Simulation summary

PET-OMat-S (machine-learned potential) predicts that Pd5ZnP (P4/mmm) has a mean atomic volume of 15.1 A^3/atom. PBEsol predicts that Lu8Si5C (I-4) has a mean atomic volume of 20.4 A^3/atom.